* Ir_3 on fully CH₃-terminated Si(111) (one CH₃ on each top Si atom), most stable configuration found, no reaction with the surface: PBEsol (remark: the same calculation in r2SCAN+rVV10 missed its lab check; may include a change of the surface itself; an atom lies within the surface; includes the cost of raising sunken adatoms to the surface; rests on an intact structure that is metastable against reacting with the surface) energy released per atom when isolated adatoms aggregate into the cluster (positive if exothermic) -0.94 eV, reaction energy for cluster(N) → cluster(N−1) + isolated adatom, all adsorbed 0.69 eV
* Sr2Pd2Al (space group Fdd2), r2SCAN structure, axes c < a < b: LAK + Boltzmann transport with a constant mean free path (remark: not checked against measurements) Δρ_⊥/ρ_0 (orbital, averaged over three axes, Bλ = 100 T·nm) 2.8 %, Δρ_⊥/ρ_0 (orbital, averaged over three axes, Bλ = 1000 T·nm) 73 %, orbital contribution to the longitudinal magnetoresistance at Bλ = 100 T nm, averaged over x, y and z 0.96 %, orbital contribution to the longitudinal magnetoresistance at Bλ = 1000 T nm, averaged over x, y and z 16 %
* an isolated pair of neutral Rh and Pd atoms, lowest electronic state found, classical scattering by the repulsive part of the potential, Pd striking Rh at rest, by laboratory energy: scalar-relativistic r2SCAN (remark: not checked against measurements) nuclear stopping cross-section ε_n at an incident energy of 203 eV 482 eV Å², nuclear stopping cross-section ε_n at an incident energy of 610 eV 945 eV Å², nuclear stopping cross-section ε_n at an incident energy of 2034 eV 1850 eV Å², nuclear stopping cross-section ε_n at an incident energy of 6102 eV 3060 eV Å²
* CHCCC adsorbed on the Mo(321) surface: rev-vdW-DF2 q_Bader(ads) -2.39 e, change in work function due to adsorption of one adsorbate per 1.11 nm² -0.02 eV, upper end of the adsorbate's harmonic vibrational spectrum 2965 cm^-1
* a-GaZnO (Ga:Zn = 1:2), O atom (neighbours Ga at 1.82 Å (which has 4 O), Ga at 1.89 Å (4 O), Zn at 1.93 Å (4 O); 3.48 Å from the defect) at interstitial H (charge -1; as H on metal; nearest metals Zn at 1.7 Å, Zn at 1.7 Å, Zn at 2.8 Å, Ga at 2.8 Å and Zn at 3.1 Å): LAK on r2SCAN geometries (remark: such values missed their lab check; a learned potential made the glass; usually not the lowest form at this charge) ¹⁷O NMR quadrupolar coupling parameter C_Q 5.73 MHz, asymmetry η_Q of the quadrupole coupling tensor 0.28
* bare W(110) slab, reaction HfCl4 → HfCl3* + Cl* at a full inhibitor layer of butanethiol (bound by BuSH → C4H9* + S* + ½ H2; 2.7 per nm²), less one molecule per cell,, 1.48 nm² of surface per supercell: rev-vdW-DF2//r2SCAN+rVV10 (remark: not checked against measurements; an unconfirmed saddle) E_TS − E(separated reactants) -2.04 eV, change in transition-state energy on inhibition, inhibited minus uninhibited, most favourable site on each surface 0.58 eV
* perovskite-phase CaTiO₃ with Sn occupying 7 of the Ti sites in 8 formula units, one special quasirandom structure, stress-free geometry, space group P-1, pseudocubic a ≤ b ≤ c, mechanically clamped single domain at 0 K: LDA (remark: not checked against measurements; r2SCAN+rVV10 overestimates undoped CaTiO3's permittivity) a-axis relative permittivity between −1 and +1 MV/cm 26.5, field-induced polarization along a at 1 MV/cm 2.26 μC/cm², energy storage density at 1 MV/cm along the a axis 1.13 J/cm³
* boron carbide (space group Cm, no. 8), O_C defect, substitutional site 2a, coordination number 4 with B ligands, mean bond length at the site 1.56 Å: r2SCAN with HSE06 band edges (remark: the host's gap may be too narrow) transition level ε(2+/0) measured from the VBM 0.55 eV, transition level ε(2+/0) measured down from the CBM 3.24 eV
* a-InGaO (In:Ga = 3:1), O atom (bonded to 2 In and 1 Ga; 3.83 Å from the defect) at interstitial H (charge +1; as a hydroxyl; nearest metals Ga at 2.3 Å, In at 2.6 Å, In at 2.8 Å, In at 3.0 Å and In at 3.0 Å): r²SCAN (remark: not checked against measurements; a learned potential made the glass; without the cell's charged background, about 0.2 eV higher per unit of positive charge; with the core hole its sign may differ) initial-state O 1s core-level shift (CLS) from the mean O binding energy in the defect-free film -0.29 eV, initial-state O 1s core-level shift (CLS) from the same atom's binding energy in the pristine structure -0.01 eV
* substitution of C₂H₄NO₂⁻ for H₂O in aqueous [Au(H₂O)₄]³⁺ to form [Au(C₂H₅NO₂)(OH)(H₂O)₂]²⁺, ligand, in any protonation state: glycinate: r2SCAN-D4/SMD//B3LYP-D4 with 12 explicit outer waters (remark: the same calculation in ωB97M-V/SMD missed its lab check; the method's mean absolute error on like measurements is 1.9 log units; a structure keeps a stray imaginary mode) log10 of the complex formation constant at 25 °C 17.2
* gaseous GeClBr, name: bromochlorogermylene: binary-encounter-Bethe (BEB) theory on Hartree-Fock orbitals with an ωB97M-V threshold (remark: not checked against measurements) total cross section for ionization by electron impact at 12 eV 0.458 Å², total cross section for ionization by electron impact at 15 eV 2.10 Å², total cross section for ionization by electron impact at 20 eV 4.86 Å², total cross section for ionization by electron impact at 30 eV 8.15 Å², total cross section for ionization by electron impact at 50 eV 10.4 Å², total cross section for ionization by electron impact at 70 eV 10.5 Å²
* amorphous-phase InGaZnO₄, O atom (bonded to 2 In and 2 Zn; 3.14 Å from the defect) at interstitial H (charge +1; as a hydroxyl; nearest metals In at 2.5 Å, Ga at 2.5 Å, Zn at 2.5 Å, In at 2.5 Å and In at 3.0 Å): r²SCAN (remark: such values missed their lab check; a learned potential made the glass) ¹⁷O NMR quadrupolar coupling parameter C_Q -1.30 MHz, asymmetry η_Q of the quadrupole coupling tensor 0.50
* gas-phase EI fragmentation pathway HfCl₃(NiPr₂) + e⁻ → [HfCl₃]⁺ + NiPr₂ + 2e⁻: ωB97M-V//ωB97X-D3(BJ) (remark: not checked against measurements) thermochemical threshold E_th(0 K) 12.11 eV
* gas-phase dissociative ionization e⁻ + Rh(PMe3) → Rh⁺ + PMe3 + 2 e⁻: r2SCAN-D4//ωB97X-D3(BJ) (remark: not checked against measurements; an atom's spin-orbit lowering may be too small) thermochemical threshold E_th(0 K) 9.99 eV
* amorphous-phase Ga₂O₃, O atom (bonded to 3 Ga; 2.48 Å from the defect) at interstitial H (charge -1; as H on metal; nearest metals Ga at 1.6 Å, Ga at 1.7 Å, Ga at 2.5 Å, Ga at 2.6 Å and Ga at 3.2 Å): HSE06 on r2SCAN geometries (remark: such values missed their lab check; a learned potential made the glass; usually not the lowest form at this charge) ¹⁷O NMR quadrupolar coupling parameter C_Q 5.28 MHz
* amorphous Si₃N₄ surface with 4.3 NH₂ nm⁻² and 4.3 NH nm⁻², Mo(C6H6)2 adsorbed on a full inhibitor layer of acetic acid (bound by AcOH + NH2* → C2H3O2* + NH3; 4.3 per nm²), 1.16 nm² of surface per supercell: r2SCAN+rVV10 (remark: one patch of a glass that a learned potential made; the slab has a lower form) minimum H(molecule)–O(inhibitor) distance 2.49 Å, height of the precursor Mo atom above the topmost heavy atom of the undisturbed layer 1.7 Å, sum of the Bader net atomic charges over the adsorbed molecule 0.02 e
* isolated Ge⁰–Nb⁰ atom pair, lowest state found, a positive value means Nb is the positive end of the dipole: scalar-relativistic r2SCAN net electric dipole at a pair distance of 0.7 Å 4.21 D, net electric dipole at a pair distance of 0.8 Å 4.46 D, net electric dipole at a pair distance of 0.9 Å 4.43 D, net electric dipole at a pair distance of 1 Å 4.18 D, net electric dipole at a pair distance of 1.1 Å 3.85 D, net electric dipole at a pair distance of 1.2 Å 1.83 D
* ScFeB4 (space group Pbam), r2SCAN structure, axes c < a < b: LAK areal ballistic conductance for transport normal to the (111) plane 0.269 ×10¹⁵ S/m²
* Br⁺ fragment ion production via e⁻ + HfClBr₃ → HfClBr₂ + Br⁺ + 2e⁻ in the gas phase: r2SCAN-D4//ωB97X-D3(BJ) (remark: not checked against measurements) thermochemical threshold E_th(0 K) 16.38 eV
* gas-phase dissociative electron attachment e⁻ + GeCp(OH) → Ge(OH) + Cp⁻: PBE0-D3(BJ)//ωB97X-D3(BJ) (remark: not checked against measurements) thermochemical threshold E_th(0 K) 1.09 eV
* molybdenum disilicide (space group I4/mmm, no. 139), vacancy-mediated ruthenium diffusion, at a Mo lattice site with a paired Mo vacancy, rich limits bounded by the pure elements or by spontaneously forming vacancies, no competing compounds included: RPBE on r2SCAN geometries (remark: the same calculation in r2SCAN missed its lab check; may not be converged with the cell's size; an upper bound; diffusion in real samples may be far faster) diffusion activation energy at the equilibrium vacancy concentration under Mo-rich conditions 9.19 eV, diffusion activation energy at the equilibrium vacancy concentration under Si-rich conditions 7.81 eV
* the reaction WCl6(g) + 5 SiH4(g) → WSi2(s) + 3 SiCl2(g) + 10 H2(g): ωB97M(2) with measured sublimation enthalpies and rev-vdW-DF2's formation energy of the solid (remark: the same calculation in ωB97M-V missed its lab check) heat of reaction at 298 K (ΔH) -1.17 eV
* gaseous BH3(OMe2), name: (dimethyl ether)trihydridoboron: ωB97M-V//ωB97X-D3(BJ) (remark: the ion is at best metastable) contribution of boron 2p atomic orbitals to the molecular orbital holding the excess electron in the dissociated anion 98 %, square root of the mean-square radius of the fragmented anion's excess-electron orbital 2.4 Å
* Cl⁺ fragment ion production via e⁻ + HfFCl₃ → HfFCl₂ + Cl⁺ + 2e⁻ in the gas phase: PBE0-D3(BJ)//ωB97X-D3(BJ) (remark: not checked against measurements) thermochemical threshold E_th(0 K) 18.17 eV